DFT results

α-In₂Se₃-structured GaInSeTe₂ monolayer ordered Te-Ga-Se-In-Te from its bottom face, relaxed from a polar start, tetrahedral metal below and octahedral metal above / r2SCAN+rVV10 / lattice constant: 4.159 Å
a bilayer of H-WSeTe (Se-W-Te from the bottom) sliding from AbA BcB to AbA CaC stacking, sites lettered from the bottom, anions in capitals / rev-vdW-DF2 (remark: not checked against measurements) / lattice constant (fixed at the lone layer's): 3.414 Å / change in the electrostatic potential step (vacuum above minus below): 108.6 mV / switchable 2D polarization (half the magnitude of the change in the vertical dipole per area): 0.481 pC/m
a parallel bilayer of MgBr2 sliding from AbC AbC to AbC BcA stacking, sites lettered from the bottom, anions in capitals / LDA (remark: not checked against measurements) / lattice constant (fixed at the lone layer's): 3.756 Å / sliding barrier (out of AbC AbC stacking): 11.08 meV per unit cell / sliding barrier per area (out of AbC AbC stacking): 0.907 meV/Å² / sliding barrier (out of AbC BcA stacking): 9.31 meV per unit cell / peak interlayer shear stress (out of AbC AbC stacking): 210 MPa
4L GaS (AbbA BccB CbbC AccA stacking), site letters run upward through the stack, cations lowercase and anions uppercase / optB86b-vdW (remark: not checked against measurements) / lattice constant (fixed at the lone layer's): 3.592 Å / electrostatic potential step (vacuum above minus below): 0.0 mV / out-of-plane 2D polarization (positive upward): 0.000 pC/m
a parallel bilayer of MgCl2 on PtSe2 sliding from AbC AbC to AbC BcA stacking, sites lettered from the bottom, anions in capitals, strained to a common lattice / optB86b-vdW (remark: not checked against measurements) / lattice constant: 3.680 Å / change in the electrostatic potential step (vacuum above minus below): -71.9 mV / switchable 2D polarization (half the magnitude of the change in the vertical dipole per area): 0.318 pC/m
In₂S₃ bilayer of the α-In₂Se₃ type, fourfold side down over fourfold side up, going from AcBbA BcCaB to AcBbA CaAbC stacking by sliding, biaxial strain of +2%, stacking sequence read from the bottom up, capital letters denote anions / r2SCAN+rVV10 (remark: not checked against measurements; a layer's own planes slip at some shifts, so it may keep its form only by symmetry) / lattice constant (fixed at the lone layer's with this strain): 3.945 Å / change in the electrostatic potential step (vacuum above minus below): -76.6 mV / switchable 2D polarization (half the magnitude of the change in the vertical dipole per area): 0.339 pC/m / interlayer binding energy: 15.51 meV/Å² / peak interlayer shear stress: 393 MPa
S/S-interfaced GaSe-type In₂SSe bilayer, atomic planes Se-In-In-S-S-In-In-Se from the bottom, sliding AbbA BccB to AbbA CaaC, site letters run upward through the stack, cations lowercase and anions uppercase / rev-vdW-DF2 (remark: not checked against measurements) / lattice constant (fixed at the lone layer's): 3.957 Å / change in the electrostatic potential step (vacuum above minus below): -58.7 mV / switchable 2D polarization (half the magnitude of the change in the vertical dipole per area): 0.260 pC/m / 2D elastic constant C11 of one layer: 55.1 N/m / 2D elastic constant C12 of one layer: 15.1 N/m
a parallel bilayer of H-WTe2 on PtS2 sliding from AbC AbA to AbC BcB stacking, sites lettered from the bottom, anions in capitals, strained to a common lattice / rev-vdW-DF2 (remark: not checked against measurements) / lattice constant: 3.539 Å / change in the electrostatic potential step (vacuum above minus below): -56.1 mV / switchable 2D polarization (half the magnitude of the change in the vertical dipole per area): 0.248 pC/m
bilayer of BiTeI (Te-Bi-I from the bottom) on BiTeI (I-Bi-Te from the bottom) sliding from AcB CaB to AcB AbC stacking, site letters run upward through the stack, cations lowercase and anions uppercase / optB86b-vdW (remark: not checked against measurements) / lattice constant (fixed at the lone layer's): 4.341 Å / change in the electrostatic potential step (vacuum above minus below): 99.8 mV / switchable 2D polarization (half the magnitude of the change in the vertical dipole per area): 0.442 pC/m / 2D elastic constant C11 of one layer: 28.8 N/m / 2D elastic constant C12 of one layer: 8.2 N/m
a bilayer of GaSe-type In2SeTe (Te-In-In-Se from the bottom) on GaSe-type In2SeTe (Se-In-In-Te from the bottom) sliding from AbbA BccB to AbbA CaaC stacking, sites lettered from the bottom, anions in capitals / optB86b-vdW (remark: not checked against measurements) / lattice constant (fixed at the lone layer's): 4.169 Å / change in the electrostatic potential step (vacuum above minus below): 75.2 mV / switchable 2D polarization (half the magnitude of the change in the vertical dipole per area): 0.333 pC/m / 2D elastic constant C11 of one layer: 47.5 N/m / 2D elastic constant C12 of one layer: 12.4 N/m
bilayer of GaSe-type GaInS2 (S-In-Ga-S from the bottom) on GaSe sliding from AbbA BaaB to AbbA CbbC stacking, stacking written from the bottom layer up, anion sites capitalized, lattice mismatch fully accommodated by strain / LDA (remark: not checked against measurements) / lattice constant: 3.684 Å / change in the electrostatic potential step (vacuum above minus below): 8.0 mV / switchable 2D polarization (half the magnitude of the change in the vertical dipole per area): 0.035 pC/m / sliding barrier (out of AbbA BaaB stacking): 15.56 meV per unit cell / sliding barrier per area (out of AbbA BaaB stacking): 1.324 meV/Å² / sliding barrier (out of AbbA CbbC stacking): 12.51 meV per unit cell
bilayer of WSiGeN4 (N-Si-N-W-N-Ge-N from the bottom) on MoSi2N4 sliding from AbBcBbA BaAcAaB to AbBcBbA CbBaBbC stacking, stacking written from the bottom layer up, anion sites capitalized, lattice mismatch fully accommodated by strain / optB86b-vdW (remark: not checked against measurements) / lattice constant: 2.929 Å / change in the electrostatic potential step (vacuum above minus below): -0.4 mV / switchable 2D polarization (half the magnitude of the change in the vertical dipole per area): 0.002 pC/m / peak interlayer shear stress (out of AbBcBbA BaAcAaB stacking): 1203 MPa
a parallel bilayer of GaSe sliding from AbbA BccB to AbbA CaaC stacking, under a vertical pressure of 4 GPa, sites lettered from the bottom, anions in capitals / LDA (remark: not checked against measurements) / lattice constant (fixed at the lone layer's): 3.706 Å / change in the electrostatic potential step (vacuum above minus below): 121.4 mV / switchable 2D polarization (half the magnitude of the change in the vertical dipole per area): 0.538 pC/m / sliding barrier: 52.00 meV per unit cell / sliding barrier per area: 4.371 meV/Å² / peak interlayer shear stress: 1022 MPa
an antiparallel bilayer of GaSe-type InS on SnSe2 sliding from AbC AccA to AbC BaaB stacking, sites lettered from the bottom, anions in capitals, strained to a common lattice / r2SCAN+rVV10 (remark: not checked against measurements) / lattice constant: 3.836 Å / biaxial strain of the SnSe2 layer: 0.53 % / biaxial strain of the GaSe-type InS layer: -0.52 % / change in the electrostatic potential step (vacuum above minus below): -26.2 mV / switchable 2D polarization (half the magnitude of the change in the vertical dipole per area): 0.116 pC/m / interlayer binding energy (in AbC AccA stacking): 15.29 meV/Å²
CuInP₂S₆-type monolayer of AgSbP₂S₆, polar input structure, geometry optimized / LDA (remark: not checked against measurements; another form is lower than the polar one) / lattice constant: 6.189 Å / thickness between its outer atomic planes: 3.34 Å / out-of-plane 2D polarization (positive upward): 1.38 pC/m / electrostatic potential step (vacuum above minus below): 0.156 V
bilayer of WSiGeN4 (N-Si-N-W-N-Ge-N from the bottom) sliding from AbBcBbA BaAcAaB to AbBcBbA CbBaBbC stacking, site letters run upward through the stack, cations lowercase and anions uppercase / r2SCAN+rVV10 / lattice constant (fixed at the lone layer's): 2.945 Å